{"formula": "AlN", "case": "aluminum vacancy defect adjacent to an oxygen-for-nitrogen substitution, charge -1, spin 1/2, about C1 symmetry, nucleus: Al with 4 N at 1.87 to 1.89 Å, 1.88 Å from the atom with the most spin", "xc": "PBEsol on HSE06 geometries", "remark": "the sign means little, as η is near 1", "e²qQ/h of ²⁷Al [MHz]": 2.85}
{"formula": "InGaZnO₄ in a low-density amorphous state at 4.75 g/cm³", "case": "O atom (neighbours Ga at 1.87 Å (which has 4 O), In at 2.13 Å (4 O), In at 2.15 Å (4 O); 3.08 Å from the defect) at an O vacancy (charge +1; the missing O was bonded to 1 In, 1 Ga and 1 Zn; nearest metals Zn at 1.9 Å, In at 2.1 Å, Ga at 2.1 Å, Ga at 3.1 Å and Zn at 3.7 Å)", "xc": "r²SCAN", "remark": "a learned potential made the glass; this form is never the stable one in HSE06", "s-orbital spin population in the atom's PAW sphere [electrons]": 0.012, "np↑ − np↓ within the atomic PAW sphere [electrons]": 0.070}
{"formula": "wurtzite GaN co-doped with Be (16.7% of cation sites) and Sn (16.7% of cation sites)", "case": "cell and ions relaxed to zero stress, single Ga₃₂Be₈Sn₈N₄₈ SQS cell", "xc": "r2SCAN+rVV10", "remark": "not checked against measurements", "stiffened longitudinal acoustic velocity along c [km/s]": 7.79}
{"formula": "m-HfO₂ (010) slab in vacuum (P21/c, 8 cation layers)", "case": "clean surface", "xc": "r2SCAN+rVV10", "remark": "this method missed its lab check", "expansion (+) or contraction (−) of the 1–2 cation layer spacing relative to bulk (numbering starts at the outermost layer, both faces averaged) [%]": -8.1, "expansion (+) or contraction (−) of the 2–3 cation layer spacing relative to bulk (numbering starts at the outermost layer, both faces averaged) [%]": 1.6, "expansion (+) or contraction (−) of the 3–4 cation layer spacing relative to bulk (numbering starts at the outermost layer, both faces averaged) [%]": -0.5, "expansion (+) or contraction (−) of the 4–5 cation layer spacing relative to bulk (numbering starts at the outermost layer, both faces averaged) [%]": 0.4}
{"formula": "YPdZn", "sg": "P6̄2m", "case": "DFT-r2SCAN optimised crystal structure", "xc": "r2SCAN with spin–orbit coupling + Boltzmann transport with a constant mean free path", "remark": "the same calculation in r2SCAN missed its lab check; a component's sign depends on the scattering that is assumed; so anisotropic that a polycrystal's value can lie far from the mean", "ordinary Hall effect (OHE) coefficient in a weak a-axis magnetic field at 295 K (negative for electrons) [×10⁻¹⁰ m³/C]": -2.13, "295 K low-field ordinary Hall coefficient (B along c, electrons negative, holes positive) [×10⁻¹⁰ m³/C]": 0.652, "directional mean of the ordinary Hall coefficient for ωcτ ≪ 1 at 295 K (RH < 0 for electrons) [×10⁻¹⁰ m³/C]": -1.20}
{"formula": "surface reaction SiClN(CH₃)₂* → SiN(CH₃)₂* + Cl* on the Si-terminated PtSi(011) surface (axes b < a < c)", "xc": "rev-vdW-DF2", "remark": "not checked against measurements", "energy of reaction with all species adsorbed separately [eV]": -0.18}
{"formula": "MgO", "case": "carbon-for-magnesium substitution", "xc": "DD-RSH-CAM", "maximum stable charge state [e]": 2}
{"formula": "OH-terminated α-Al₂O₃(0001) with 15.3 bridging OH nm⁻²", "case": "band of the C-H stretch of CH3 bonded to O (one mode per cell) at the reacting site after the step O-H* + Hf(MeCp)2Me(OMe) → O-Hf(MeCp)2(OMe)* + CH4, 1.4 nm² supercell", "xc": "rev-vdW-DF2", "remark": "such values missed their lab check in r2SCAN+rVV10; the product may have lower forms", "harmonic frequency ω [1/cm]": 2919}
{"formula": "[MgCl(OH)(H₂O)₄] in water", "case": "octahedral structure, 2S + 1 = 1", "xc": "B3LYP-D4/C-PCM with no outer waters", "highest harmonic vibrational frequency [1/cm]": 3840}
{"formula": "HfZrO4", "sg": "P21", "case": "Bi on Zr's site, an ordered alloy", "xc": "HSE", "distance between Bi and its nearest neighbor O in the +1 charge state [angstrom]": 2.04, "bismuth displacement from the lattice site in the +1 charge state [angstrom]": 0.05, "distance between Bi and its nearest neighbor O in the -1 charge state [angstrom]": 2.18, "bismuth displacement from the lattice site in the -1 charge state [angstrom]": 0.10}
{"formula": "CO2 adsorbed on Pt(111)", "xc": "optB88-vdW//rev-vdW-DF2", "remark": "the same calculation in rev-vdW-DF2 missed its lab check", "surface binding energy of the adsorbate, Eb (negative if bound) [eV]": -0.23, "formation energy relative to H₂O(g), CH₄(g) and H₂(g) [eV]": 1.65}
{"formula": "gaseous MoF3⁺", "case": "triplet, cation of: molybdenum trifluoride", "xc": "r2SCAN-D4//ωB97X-D3(BJ)", "remark": "the singlet is spin-contaminated, so the true gap is probably about twice this", "electronic energy difference (singlet minus triplet) [eV]": 0.26}
{"formula": "c-In₂O₃", "case": "oxygen self-interstitial, q = -2", "xc": "r²SCAN", "QTAIM charge of a single In atom 3.9 Å away from the defect centre [e]": 1.92}
{"formula": "tetragonal (P42/nmc) Hf0.5Zr0.5O2 with Mg on 3.12% of the cation sites and compensating vacancies on 1.56% of the O sites", "case": "clamped to the polar phase's (111) plane at -1% biaxial strain, in its own lowest orientation, one quasi-random Zr16Hf15MgO63 cell", "xc": "HSE06 on r2SCAN+rVV10 geometries", "remark": "not checked against measurements; the tetragonal cell is distorted, and is tetragonal only on average", "calculated band gap (counting any defect levels) [eV]": 5.67}
{"formula": "LuNi₂Al₃", "sg": "P6/mmm", "case": "DFT-r2SCAN optimised crystal structure", "xc": "HSE06 + Boltzmann transport with a constant mean free path", "remark": "not checked against measurements", "[ρ(B) − ρ(0)]/ρ(0) (orbital, B ⊥ J, mean of three axes, Bλ = 100 T nm) [%]": 5.2, "[ρ(B) − ρ(0)]/ρ(0) (orbital, B ⊥ J, mean of three axes, Bλ = 1000 T nm) [%]": 100, "longitudinal orbital MR (three-axis average, field × mean free path = 100 T nm) [%]": 2.3, "longitudinal orbital MR (three-axis average, field × mean free path = 1000 T nm) [%]": 29}
{"formula": "p(2×2) asymmetric-dimer reconstruction of clean Si(100)", "case": "Si atom (in CH3Cl2Si; bonded to C and 2 Cl, and to Si of the surface) of reacted SiMeCl3 (split into CH3Cl2Si (on Si) and Cl (on Si)), areal coverage of 0.85 per square nanometer", "xc": "r2SCAN+rVV10", "remark": "other products may be lower", "r(Si-C) [angstrom]": 1.85, "d_min(Si–Cl) [angstrom]": 2.06, "longest Si–Cl bond length [angstrom]": 2.08, "length of the Si–Si bond to the surface [angstrom]": 2.33, "height above the topmost non-hydrogen atom of the adsorbate-free surface [angstrom]": 1.8}